## Al in Fm-3m, (111) cleavage through a layer of interstitial H, 14.52 H per nm² or 1 per primitive cell of the plane, neutral cell, cut between atomic planes 2.30 Å apart
r2SCAN meta-GGA results
remark: not checked against measurements; the guests by themselves already part the crystal
change in rigid work of separation per H atom relative to the pure crystal: 0.02 eV
critical cleavage stress σc for rigid separation: 15.9 GPa
peak traction change Δσ_max/σ_max,0 relative to the pure crystal: 16.6 %

## Cu in Fm-3m, (111) cleavage through a layer of interstitial H, 18.09 H per nm² or 1 per primitive cell of the plane, neutral cell, cut between atomic planes 2.06 Å apart
RPBE on rescaled r2SCAN geometries results
remark: not checked against measurements
change in rigid work of separation per H atom relative to the pure crystal: -0.25 eV
σ_max of the rigid traction–separation curve (estimated at the r²SCAN peak position): 13.8 GPa
relative change in peak traction compared with the pure crystal, estimated at the r2SCAN peak opening: -20.1 %